Within r2SCAN, a randomly mixed alloy of SrW0.5Cr0.5O4 (I41/a, #88) is found to have a mixing energy of 5.8 meV/atom, an interaction parameter of 0.138 eV per shared site, a density of 5.21 g/cm³ and a volume above Vegard's law of 0.4 %. A random alloy of MgTi0.625Ge0.375O3 (R-3) was studied in r2SCAN, where its mixing energy equals 14.3 meV/atom, its interaction parameter equals 0.305 eV per shared site, its density equals 4.28 g/cm³ and its volume above Vegard's law equals 0.1 %. A random alloy of BaSi0.625Ge0.375O3 (P212121) was studied in r2SCAN, where its mixing energy equals 3.0 meV/atom, its interaction parameter equals 0.064 eV per shared site, its density equals 4.64 g/cm³ and its volume above Vegard's law equals 0.1 %. A randomly mixed alloy of MgVCrO4 (I41/a, #88) was studied in r2SCAN+U, where its mixing energy equals 5.3 meV/atom, its interaction parameter equals 0.075 eV per shared site, its net spin moment equals 0.00 μB/atom, its density equals 4.30 g/cm³ and its volume above Vegard's law equals 0.1 %.